Calculated properties

Calculations on La3RhIn3Sn2 [P-62m, hexagonal] with PBEsol + SOC yield a superconducting transition temperature for μ* = 0.10 of 0.00 K and a superconducting transition temperature for μ* = 0.16 of 0.00 K.